DFT results

compound, space group, system, method, remark, ionisation energy [eV]
HfSSe, -, "neutral Hf vacancy (V_Hf) (next to 4 S and 2 Se) in a sheet, 27-atom cell", SCAN, doubtful, 6.5
monoclinic Li3AlGa2S6, "C2, no. 5", "2D sheet, 2 layers", PBE+D3(BJ), -, 6.8
InN, -, "(110) film, about 11 Å thick, with Ga for the outermost In", LAK, -, 5.8
monoclinic HgZn5Te6, "Cm, no. 8", "(010) facet, 13.0 Å film", PBEsol+D3, -, 5.2